Simulation summary

[r²SCAN] BP (F-43m) with Cd on 6.25% of the B sites (2.7×10²¹ cm⁻³), periodic array of neutral dopants, at the undoped r2SCAN lattice, site symmetry -43m (remark: not checked against measurements): mean radius R1 of the first coordination shell of Cd = 2.303 Å, off-centre displacement of cadmium = 0.00 Å, average first-nearest-neighbor (1NN) distance at the host site prior to substitution = 1.964 Å